Computed values

common salt, with the lattice vectors of AgCl
functional: GGA-PBEsol
calculated minimum direct band gap: 5.351 eV
lab value: unstrained NaCl (NaCl type, Fm-3m): band gap 8.5 eV